First-principles data

Formula & Space group & Case & Theory & G0W0 quasiparticle weight at the Fermi level (r2SCAN starting point) & G0W0 band narrowing at the Fermi level (r2SCAN starting point) [%] & G0W0 occupied bandwidth (r2SCAN starting point) [eV] \\
\hline
LiNbMnAl & F$\bar{4}$3m & start: r²SCAN & G0W0@r2SCAN & 0.66 & -1 & 4.43 \\